PBEsol gives Al6Pt5 (space group Immm, no. 71) (constrained to the Ni5Al6 lattice) (remark: doubtful: the average over energy may be far from the value at the Fermi level itself, and can even change the other way) a density of states within about 0.4 eV of the Fermi level of 0.299 states/eV per atom.